Calculated properties

We ran ωB97X-D3(BJ) on the gas-phase insertion reaction of SiH2 with ReCl5 giving Re(SiH2Cl)Cl4 (remark: the bond is only partly broken in the product) and found that its net atomic charge of Re in the product from Hirshfeld population analysis is 0.30 e and its net atomic charge of Si in the product from Hirshfeld population analysis is 0.29 e.